Lu-doped wurtzite GaN with Lu on 50% of cation sites, fully relaxed Ga24Lu24N48 supercell, one special quasi-random structure
functional: r2SCAN+rVV10
remark: not checked against measurements
thickness-mode electromechanical coupling coefficient kt²: 21.4 %

wurtzite AlN co-doped with Mg (8.33% of cation sites) and V (4.17% of cation sites), fully relaxed Al42Mg4V2N48 supercell, one special quasi-random structure
functional: r2SCAN+rVV10
remark: this method missed its lab check
thickness-mode electromechanical coupling coefficient kt²: 7.4 %